Computed values

r2SCAN on r2SCAN+rVV10 geometries run on free-standing Hf₀.₅Zr₀.₅O₂ slab (parent phase: polar orthorhombic Pca21, orientation: (100), cation layers: 6), polar axis c, Hf and Zr in alternate planes, 1×2 cell, bare, doped with 1 Ba for Hf and 1 O vacancy per 51 Å² cell, dopants in the second cation layer at the face with the lower vacuum level before doping (remark: not checked against measurements; includes a lasting rearrangement of the host) finished: solution energy (taking up rock-salt BaO and giving off monoclinic HfO2) = 0.871 eV per Ba, change on doping in the vacuum-level step (face with the higher vacuum level before doping minus face with the lower vacuum level before doping) = 0.32 eV